{"compound": "Ag3Zn3SnGe", "space_group": "Pm", "method": "GGA-PBEsol", "average distance from the Ag site to its 12 nearest neighbors [angstrom]": 2.906}
{"compound": "AgNiCu2", "space_group": "Cm", "method": "GGA-PBEsol", "average distance from the Ag site to its 12 nearest neighbors [angstrom]": 2.619}
{"compound": "PtAgAu2", "space_group": "P2/m", "method": "GGA-PBEsol", "average distance from the Ag site to its 12 nearest neighbors [angstrom]": 2.852}